First-principles data

An In atom (bonded to 5 O; 2.65 Å from the defect) at interstitial H (charge -1; as a hydroxyl; nearest metals Ga at 2.4 Å, Zn at 2.6 Å, In at 2.6 Å, Ga at 3.0 Å and Ga at 3.1 Å) in low-density amorphous structure of InGaZnO$_4$ at 4.75 grams per cubic centimetre was studied in HSE06 on r2SCAN geometries (remark: such values missed their lab check, which had only other elements; a learned potential made the glass; metals trap two of the electrons, and in HSE06 such forms are almost never as stable as charge +1; includes a lasting rearrangement of the glass), where its ¹¹⁵In NQCC (C_Q) equals 231 MHz.